DFT results

a-In–Ga–Zn–O with cation ratio In:Ga:Zn = 5:1:3, In atom (bonded to 4 O; to 6 O without the defect; 2.77 Å from the defect) at an O vacancy (charge +2; the missing O was bonded to 3 In and 1 Zn; nearest metals Zn at 2.1 Å, In at 2.5 Å, In at 2.8 Å, In at 2.9 Å and Zn at 3.2 Å) / HSE06 on r2SCAN geometries (remark: such values missed their lab check, which had only other elements; a learned potential made the glass; includes a lasting rearrangement of the glass) / quadrupole coupling C_Q of ¹¹⁵In -309 MHz
a-In–Ga–Zn–O with cation ratio In:Ga:Zn = 2:1:1, In atom (bonded to 5 O at 2.07 to 2.30 Å), defect-free, quenched sample 3 / HSE06 on r2SCAN geometries (remark: such values missed their lab check, which had only other elements; a learned potential made the glass) / quadrupole coupling C_Q of ¹¹⁵In -209 MHz